Simulation summary

crystal & symmetry & system & theory & remark & result \\
\hline
ordered Zn$_{0.75}$Cd$_{0.25}$Se & Amm2, orthorhombic & - & B1WC & - & energy at which optical absorption first reaches 10 per micrometre 3.520 eV; n at 193 nm 2.203; 193 nm extinction coefficient 1.556 \\
Ni8Zr7Ti & I4/mmm & - & GGA-PBEsol & - & formation energy per atom -0.34 eV/atom \\
Pt$_{3}$Ag$_{5}$(1 1 0) & P4/mmm, tetragonal & 5.9-Å-thick slab & HSE & doubtful: it includes the strain energy of another functional's geometry & E$_{surf}$ 1.23 J/m² \\
Zn$_{3}$S$_{2}$Te & Imm2, orthorhombic & - & r²SCAN & - & V/N 22.3 Å³ per atom \\